formula  case  method  remark  distance between the phosphorus solute and its closest cobalt neighbor [Å]  distance between the phosphorus solute and its closest silicon neighbor [Å]  distance between the phosphorus solute and its closest oxygen neighbor [Å]  P solute charge from Bader analysis [e]  Voronoi volume of the P solute [Å³]
substitutional P on the Si site at the CSL interface of B20-type CoSi(001) against O-terminated α-quartz SiO2(0001)  most stable site, solute coverage 1 atom per 1.54 nm², 8:7 coincidence cell, 0° rotation, SiO2 strained 2.9% and 1.8%  r2SCAN  an idealized interface, with no sites tried inside the SiO2; the partner has distorted; r2SCAN probably overstates its magnetism; the host has moments that may be an artifact; the interface was relaxed in a higher electronic state  2.21  2.47  2.79  -0.35  14.5